Simulation summary

H:Si(100)-2×1 with both atoms of every dimer singly terminated, reaction Si-H* + Ge(OEt)4 → Si-Ge(OEt)3* + EtOH (ligand exchange on a hydrogen-ended surface), 1.18 nm² supercell | r2SCAN+rVV10 | newly formed Ge–Si bond distance in the final state: 2.38 Å